Computed values

Task: estimate the GGA-PBEsol result for the (11-20) surface of InBPAs (P3m1) (7.4 Å film).
Answer: surface energy per unit area 0.3 J/m2

Task: estimate the MACE-MPA-0 (machine-learned potential) result for Ti3Mo3Al2C4 (P3m1).
Answer: single-crystal elastic constant C44 104.0 GPa and Voigt-Reuss-Hill Poisson ratio ν<sub>VRH</sub> 0.249

Q: What does GGA-PBEsol give for an Al dopant on a Cd site (Al<sub>Cd</sub>) in antiperovskite Ni<sub>3</sub>CdC (Pm-3m) (1 in 8)?
A: The substitutional energy is -1.5 eV.

Task: estimate the PET-OMat-S (machine-learned potential) result for the (010) monoclinic titanium aluminide surface (C2/m) (13.2 Å film).
Answer: surface energy per unit area 1.8 J/m2

Q: What does PBE0@PBE give for the (110) cubic gallium nitride surface (11.3 Å film)?
A: The E<sub>vac</sub> − E<sub>VBM</sub> is 7.0 eV.
When GaN (P63mc) is measured, the ionisation energy is 7.5 eV (p-type; sum of electron affinity and band gap).

Task: estimate the vdW-DF-cx result for the (11-20) rhombohedral MgCdZn<sub>2</sub>S<sub>4</sub> surface (R3m) (3.9 Å film).
Answer: E<sub>vac</sub> − E<sub>VBM</sub> 6.1 eV

Task: estimate the GGA-PBEsol result for the (110) cubic RuRhGa<sub>2</sub> surface (Fm-3m) (4.2 Å film).
Answer: computed band-gap energy 0.0 eV

Task: estimate the r²SCAN result for the (11-20) rhombohedral NaLaOSe surface (R3m) (8.0 Å film).
Answer: conduction band minimum below the vacuum level 2.0 eV